We ran GGA-PBE on rhombohedral S8 Sn3 Ti1 (R3̄m) and found that its hole effective mass (harmonic mean over directions) is 0.998 m_e, its Hill shear modulus is 23.22 GPa, its Hill Young's modulus EH is 57.85 GPa, its elastic stiffness coefficient c11 is 69.80 GPa and its elastic stiffness coefficient c12 is 21.21 GPa. When tetragonal O6 Pb2 Sn1 Ti1 (P4mm) ((110)-plane biaxial strain: +3.6%) is calculated with GGA-PBE, the hole effective mass (harmonic mean over directions) is 0.646 m_e. When a two-dimensional crystal of I3 Sb1 is calculated with r2SCAN meta-GGA, the hole effective mass (harmonic mean over directions) is 1.542 m_e. We ran r2SCAN meta-GGA on rhombohedral Al1 Ga1 O3 (R3c) ((0001)-plane biaxial strain: +3.6%) and found that its hole effective mass (harmonic mean over directions) is 0.941 m_e, its energy difference ΔE with respect to the unstrained lattice is 38.13 meV atom⁻¹ and its half-trace of the in-plane stress tensor (compression negative) is 17.87 GPa. We ran RPBE on monoclinic Au1 Cr1 O2 (C2/m) and found that its hole effective mass (harmonic mean over directions) is 0.787 m_e and its highest spin magnetic moment among all atomic sites is 2.607 μB. When In5Al2PAs6 (Imm2) is calculated with GGA-PBEsol (remark: doubtful: the gap is so narrow that the bands may be inverted), the hole effective mass (harmonic mean over directions) is 0.055 m_e. When antifluorite K₂Te (shear strain of +4.5% between the [001] and [110] directions) is calculated with AM05 (remark: doubtful), the hole effective mass (harmonic mean over directions) is 2.442 m_e. When trigonal Al1 As1 O4 (P3₂21) is calculated with GGA-PBEsol (remark: doubtful), the hole effective mass (harmonic mean over directions) is 4.008 m_e.